MACE-MPA-0 (machine-learned potential) gives Cd2HgZn2S5 (space group R3m) an elastic modulus C44 of 15.52 GPa, an isotropic Poisson ratio (VRH) of 0.347, a longitudinal sound speed in the polycrystalline material of 4.010 km/s, a S-wave velocity of the polycrystalline material of 1.943 km/s and a Debye temperature from elastic wave velocities of 225.5 K.
DFT-r2SCAN predicts that a neutral Te-on-Mo antisite defect (next to 2 Mo, 1 Se and 5 Te) in a sheet of Mo₄SSeTe₆ (cell size N_atoms = 24) (remark: doubtful) has an E_vac − EF of 4.80 eV.
DFT-PBEsol predicts that neutral H at an interstitial site in WO₃ (space group Pm3̄m) (32-atom supercell, W-rich conditions) has a formation enthalpy of 2.38 eV.
DFT-PBE predicts that Al₂GaRu₂Pt (space group Cmmm) has a mean atomic volume of 13.9 Å³/atom.
DFT-PBE predicts that TiHfCN (space group P4/mmm) (remark: without LO-TO splitting) has a maximum zone-center phonon frequency (no LO-TO splitting) of 623 1/cm.
DFT-PBE gives InLuLi₂ (space group Fm3̄m) an a-axis lattice constant of 6.771 angstrom, a density ρ of 6.499 g/cm³, a ⟨dNN⟩ of 2.932 angstrom and a shortest nearest-neighbor distance of 2.932 angstrom.
DFT-PBE predicts that α-Hf(101̄0) (d_slab = 11.0 Å) (remark: doubtful: it includes the strain energy of another functional's geometry) has a surface energy of 1.88 J/m^2.
r2SCAN+rVV10 predicts that a nanosheet of La₂GeBr₂ (space group R3̄m) (3-layer) has an E_vac − E_CBM of 4.28 eV.